compound  symmetry  case  functional  surface energy γ [J/m²]
SrAu2AgGe  Imm2  (100) surface, 8.8 Å film  r2SCAN meta-GGA  0.84